Simulation summary

According to MACE-MPA-0 (machine-learned potential), MoN (P63/mmc) (+1% uniaxial strain along [0001]) has a frequency of the lowest Γ-point optical mode (negative values denote imaginary frequencies) of 102.3 cm⁻¹. According to r²SCAN+SOC, Ni3AgAu2In6 (R-3) (+4.5% biaxial strain in the (0001) plane) has an atomic volume of 21 Å3/atom.